With DFT (PBEsol), we obtain for cubic TiNiSn (No. 216) (using the HfNiSn cell parameters) a largest spin moment on one atom of 0.000 μB.
With DFT (PBEsol), we obtain for half-Heusler ZrCoSb (F-43m) (on the lattice of ZrCoBi) a largest spin moment on one atom of 0.000 μB.
With DFT (r2SCAN), we obtain for NiAg3 (P-6m2) (remark: doubtful) a largest spin moment on one atom of 0.493 μB.
Calculations on cubic TiBr₂ (No. 225) with DFT (PBE) yield a largest spin moment on one atom of 1.634 μB.
Calculations on cubic perovskite KVF₃ with DFT (PBE) (remark: not the ground state) yield a largest spin moment on one atom of 2.234 μB.
With WC, we obtain for cubic TiF₂ (No. 225) a largest spin moment on one atom of 1.760 μB.